Computed values

Q: What does r2SCAN+rVV10 give for a (111)-oriented TiW₇ surface [#123]?
A: The surface energy per unit area is 4.18 J/m^2.

Q: What does r2SCAN+rVV10 give for the (111) surface of Ba4P2O [Cmce]?
A: The surface energy per unit area is 0.62 J/m^2.

Q: What does r2SCAN+rVV10 give for Cu₂GeTe₂Se [#44]?
A: The calculated VBM–CBM gap is 0.00 eV.

Q: What does r2SCAN+rVV10 give for TaNb4C4 [I4/m]?
A: The magnetic moment per atom is 0.00 Bohr magnetons per atom.